silver magnesium fluoride Ag3MgF6 in P2_1/c / HSE06 hybrid DFT / calculated smallest valence-to-conduction band separation at the same k-point: 1.66 eV / calculated E_gap with SO coupling: 1.56 eV
silver scandium oxide AgScO2 in P6_3/mmc, (21-30) face / r2SCAN meta-GGA / surface energy σ: 1.08 J m-2
orthorhombic CaZrO3 / an optimally tuned hybrid (PBE-based) / tuned SR EXX fraction: 26.1 % / Wannier function spread (tuning orbital): 1.19 Å²
AuSbAs in P2_13 / r²SCAN+rVV10 / formation energy: -0.02 eV/atom